Calculated properties

Crystal & Case & measured & Method & Remark & Refraction index & Linear birefringence \\
\hline
frankdicksonite (BaF₂) & at the r2SCAN geometry & refractive index 1.45 (infrared window) & PBEsol & on the structure from r²SCAN, of the electrons alone, at long wavelengths & 1.55 & 0.000 \\